Q: What does r2SCAN+rVV10 give for the band of the C-H stretch of CH bonded to two C and Hf (5 modes per cell) at the reacting site before the step O-Hf(C5H5)(OH)2* + H2O → O-Hf(OH)3* + CpH (earlier: HfCp(NMe2)3 binds at O-H and loses NMe2 as HNMe2, then H2O replaces the grafted group's NMe2 with OH, releasing HNMe2 (twice)) on α-cristobalite SiO₂(101) with a single-silanol density of 4.9 nm⁻² (cell covering 1.6 square nanometres)?
A: The mean length of the stretching bonds is 1.082 Å and the Cartesian force constant between the bond's two atoms (along the bond) is 33.6 eV/Å².